I3InTl2 in Cmmm, #65; r²SCAN+rVV10; hole effective mass in the heaviest direction 2.91 m_0; separation ΔE between the top valence band and the next lower band at the hole band edge 1.06 eV; smallest vertical gap to the next band up among states near the conduction band edge 0.40 eV; closest approach in energy of the top valence band to the next lower band around the VBM 1.00 eV
BrHgI in Pmmn, #59; r²SCAN+rVV10; hole effective mass in the heaviest direction 7.01 m_0; separation ΔE between the top valence band and the next lower band at the hole band edge 0.28 eV; smallest vertical gap to the next band up among states near the conduction band edge 1.25 eV; closest approach in energy of the top valence band to the next lower band around the VBM 0.20 eV; electron effective mass averaged in the layer plane 0.22 m_0
Cs2NaBiBr6 in Fm-3m; r²SCAN+rVV10; hole effective mass in the heaviest direction 2.35 m_0; separation ΔE between the top valence band and the next lower band at the hole band edge 0.55 eV; smallest vertical gap to the next band up among states near the conduction band edge 0.91 eV; closest approach in energy of the top valence band to the next lower band around the VBM 0.21 eV; largest effective mass of either carrier type along any direction 2.35 m_0; max(m*_DOS,e, m*_DOS,h) 7.51 m_0
β-BiI in C2/m, #12; r²SCAN+rVV10; hole effective mass in the heaviest direction 10.49 m_0; separation ΔE between the top valence band and the next lower band at the hole band edge 0.50 eV; smallest vertical gap to the next band up among states near the conduction band edge 0.33 eV; closest approach in energy of the top valence band to the next lower band around the VBM 0.31 eV; mean effective mass m* of the heavier charge carrier 0.78 m_0; e–h directional contrast 2.2